Computed values

- Al3 In1 P4 (space group P-43m, no. 215), C_i defect, an ordered alloy: DD-RSH-CAM (remark: a lower state may be missing; this method missed its lab check) transition level ε(+1/0) measured from the VBM 1.47 eV, transition level ε(+1/0) measured down from the CBM 1.07 eV, transition level ε(0/−1) measured from the VBM 1.83 eV, transition level ε(0/−1) measured down from the CBM 0.72 eV
- α-bismuth(III) telluride, N_Te defect, on the 6c site with 3 Bi + 2 Te neighbours at a mean 3.36 Å: HSE06 + a hydrogenic model with r²SCAN's band mass (remark: spin-orbit coupling matters here, and is left out; this method missed its lab check) transition level ε(0/−1) measured from the VBM 0.00 eV, transition level ε(0/−1) measured down from the CBM 0.86 eV
- HfZrO4 (space group P21), Pt on Hf's site, an ordered alloy: DD-RSH-CAM (remark: spin-orbit coupling matters here, and is left out; less sure for a partly filled d or f shell) transition level ε(+1/0) measured from the VBM 1.79 eV, transition level ε(+1/0) measured down from the CBM 4.93 eV, transition level ε(0/−1) measured from the VBM 3.40 eV, transition level ε(0/−1) measured down from the CBM 3.32 eV, transition level ε(−1/−2) measured from the VBM 3.67 eV, transition level ε(−1/−2) measured down from the CBM 3.06 eV
- CuAu-ordered GaAlAs2, Nb_Ga defect, an ordered alloy: HSE06 (remark: less sure for a partly filled d or f shell) transition level ε(+1/0) measured from the VBM 0.50 eV, transition level ε(+1/0) measured down from the CBM 1.34 eV
- rhombohedral perovskite LAO, Pd_La defect: G0W0@r²SCAN + r²SCAN relaxation energies (remark: less sure for a partly filled d or f shell; r2SCAN misplaces the host's 4f levels; the host's gap may be too narrow; not converged with the cell's size; not checked against measurements) transition level ε(+1/0) measured from the VBM 0.87 eV, transition level ε(−2/−3) measured from the VBM 4.73 eV
- 2H-molybdenum diselenide, Co_Mo defect: HSE06 (remark: less sure for a partly filled d or f shell; this method missed its lab check) transition level ε(0/−1) measured from the VBM 0.55 eV, transition level ε(0/−1) measured down from the CBM 0.86 eV, transition level ε(−1/−2) measured from the VBM 0.95 eV, transition level ε(−1/−2) measured down from the CBM 0.46 eV
- beta-silicon nitride, H_i–Va_N complex, on the N site with 3 Si neighbours at a mean 1.73 Å, net spin 0 μB at charge +2 and 1 μB at charge +1: HISS (remark: one charge is never the lowest (negative U); this method missed its lab check) transition level ε(+2/+1) measured from the VBM 2.89 eV, transition level ε(+2/+1) measured down from the CBM 3.74 eV
- single Ti-for-W substitution in a freestanding 2H-WS2 monolayer strained in plane to εxx = εyy = +2%: rev-vdW-DF2 (remark: such values missed their lab check) transition level ε(−1/−2) measured from the VBM 1.66 eV, transition level ε(−1/−2) measured down from the CBM -0.21 eV, charge-state transition energy E(-1/-2) on the absolute vacuum scale -4.21 eV
- Bi3 Sb1 Te6 (space group R-3m, no. 166), Sn_Te defect, an ordered alloy, on the 6c site with 3 Bi neighbours at a mean 3.07 Å: r²SCAN+rVV10 with HSE06 band edges (remark: spin-orbit coupling matters here, and is left out; this method missed its lab check) transition level ε(0/−2) measured from the VBM 0.26 eV, transition level ε(0/−2) measured down from the CBM 0.44 eV
- 4H-silicon carbide, Al_C defect, on the hexagonal site of C, net spin 1 μB at charge 0 and 0 μB at charge -1, in a metastable form at charge -1: r2SCAN (remark: the same atoms are lower as another defect; this method missed its lab check) transition level ε(0/−1) measured from the VBM 1.53 eV, transition level ε(0/−1) measured down from the CBM 1.08 eV; vs measured: SiC (4H, P63mc): defect level above the valence band = 190 meV, or 0.19 eV (for Al, shallow acceptor), defect level above the valence band = 198 meV (for Al, 298 K, acceptor, hexagonal site)
- Fe on B's site in free-standing monolayer h-BN: r²SCAN+rVV10+SOC (remark: such values missed their lab check) transition level ε(+1/0) measured from the VBM -0.22 eV, charge-state transition energy E(+1/0) on the absolute vacuum scale -6.26 eV, transition level ε(0/−1) measured from the VBM 3.33 eV, charge-state transition energy E(0/-1) on the absolute vacuum scale -2.71 eV
- wurtzite GaN (space group P63mc), S on N's site next to a vacancy of N, in its lowest form at each charge: DD-r²SCAN (remark: its two charges lie on unlike sites or axes; not checked against measurements) transition level ε(+1/0) measured from the VBM 2.85 eV, pressure derivative of the (+1/0) level position above the valence-band maximum 0 meV/GPa, rate of change with pressure of EC − ET for the (+1/0) level 37 meV/GPa
- monoclinic hafnia (space group P2_1/c, no. 14), Va_O–W_Hf complex, on the O site with 4 Hf neighbours at a mean 2.20 Å, net spin 2 μB at charge 0 and 3 μB at charge -1, in a metastable form at charge -1: DD-r²SCAN transition level ε(0/−1) measured from the VBM 5.71 eV, transition level ε(0/−1) measured down from the CBM 0.87 eV
- bixbyite indium(III) oxide (space group Ia-3, no. 206), Va_In–F_O complex, on the In site with 6 O neighbours at a mean 2.19 Å, net spin 1 μB at charge -1 and 0 μB at charge -2: HISS (remark: one charge is never the lowest (negative U); this method missed its lab check) transition level ε(−1/−2) measured from the VBM 2.17 eV, transition level ε(−1/−2) measured down from the CBM 1.37 eV
- corundum (aluminum oxide), Cl_O–Cl_O complex, in its lowest form at each charge: r2SCAN (remark: not checked against measurements) transition level ε(+2/0) measured from the VBM 6.33 eV, pressure derivative of the (+2/0) level position above the valence-band maximum 21 meV/GPa, rate of change with pressure of EC − ET for the (+2/0) level 29 meV/GPa
- zinc-blende aluminum arsenide, Fe_Al defect, in its lowest form at each charge: HSE06 (remark: not checked against measurements) transition level ε(0/−1) measured from the VBM 0.81 eV, pressure derivative of the (0/-1) level position above the valence-band maximum 15 meV/GPa, rate of change with pressure of EC − ET for the (0/-1) level -37 meV/GPa
- β-gallium(III) oxide (space group C2/m, no. 12), Va_O–Sn_Ga complex, on the Ga site with 6 O neighbours at a mean 2.00 Å and the O site with 4 Ga neighbours at a mean 2.01 Å, net spin 1 μB at charge +2 and 0 μB at charge +1, in a metastable form at charge +2 and +1: r2SCAN (remark: one charge is never the lowest (negative U); the pair isn't bound at some charges; this method missed its lab check) transition level ε(+2/+1) measured from the VBM 1.64 eV, transition level ε(+2/+1) measured down from the CBM 1.39 eV
- zinc-blende gallium(III) phosphide (space group F-43m, no. 216), Hf_Ga defect, in its lowest form at each charge: HSE06 (remark: not checked against measurements) transition level ε(0/−1) measured from the VBM 2.11 eV, pressure derivative of the (0/-1) level position above the valence-band maximum -6 meV/GPa, rate of change with pressure of EC − ET for the (0/-1) level -14 meV/GPa
- diamond-cubic germanium (space group Fd-3m, no. 227), Pt_Ge defect, in its lowest form at each charge: HSE06 (remark: the spin is unsure) transition level ε(+1/0) measured from the VBM 0.09 eV, pressure derivative of the (+1/0) level position above the valence-band maximum -7 meV/GPa, rate of change with pressure of EC − ET for the (+1/0) level 58 meV/GPa; vs measured: Ge (Fd-3m): defect level below the conduction band = 0.21 eV (for Pt, electron trap, donor assignment questioned, DLTS)
- PZT 50/50 (space group R3m, no. 160), Fe_i defect: r²SCAN with HSE06 band edges (remark: a lower state may be missing; less sure for a partly filled d or f shell; the host's gap is unsure) transition level ε(+4/+3) measured from the VBM 1.28 eV, transition level ε(+4/+3) measured down from the CBM 2.60 eV, transition level ε(+3/+2) measured from the VBM 2.04 eV, transition level ε(+3/+2) measured down from the CBM 1.84 eV, transition level ε(+2/+1) measured from the VBM 2.69 eV, transition level ε(+2/+1) measured down from the CBM 1.19 eV
- zinc-blende gallium(III) arsenide (space group F-43m, no. 216), N_As–Ga_As complex, in its lowest form at each charge: r2SCAN transition level ε(−1/−2) measured from the VBM 0.63 eV, pressure derivative of the (-1/-2) level position above the valence-band maximum 12 meV/GPa, rate of change with pressure of EC − ET for the (-1/-2) level 98 meV/GPa
- cobalt interstitial in amorphous SrTiO3, mean over cells' lowest sites: r²SCAN+rVV10 on r²SCAN geometries (remark: not checked against measurements; a learned potential made the glass) transition level ε(+3/+2) measured from the VBM 0.82 eV, transition level ε(+2/+1) measured from the VBM 2.39 eV, transition level ε(+1/0) measured from the VBM 3.25 eV
- Mg1 Se4 Zn3 (space group P-43m, no. 215), As_Mg defect, an ordered alloy: HSE06 (remark: the host's gap may be too narrow) transition level ε(+2/+1) measured from the VBM 0.37 eV, transition level ε(+2/+1) measured down from the CBM 2.27 eV, transition level ε(+1/0) measured from the VBM 1.91 eV, transition level ε(+1/0) measured down from the CBM 0.73 eV, transition level ε(0/−1) measured from the VBM 2.30 eV, transition level ε(0/−1) measured down from the CBM 0.34 eV
- diamond cubic silicon, Sb_Si–S_Si complex, net spin 0 μB at charge +1 and 1 μB at charge 0: HISS (remark: it has rearranged away from the named sites; depends on the cell's size; this method missed its lab check) transition level ε(+1/0) measured from the VBM 1.36 eV, transition level ε(+1/0) measured down from the CBM 0.05 eV